Q: What does HSE06 on r²SCAN geometries give for an O atom (bonded to 2 Ga and 1 Zn; 3.39 Å from the defect) at an O vacancy (charge +2; the missing O was bonded to 1 In and 2 Zn; nearest metals In at 2.2 Å, Zn at 2.4 Å, Zn at 2.5 Å, Ga at 2.7 Å and Ga at 2.8 Å) in amorphous InGaZnO4 (remark: such values missed their lab check; a learned potential made the glass)?
A: The quadrupole coupling C_Q of ¹⁷O is 6.32 MHz.